According to DFT-r2SCAN, the (100) D03 FeCo3 surface has an E_surf of 2.68 J/m².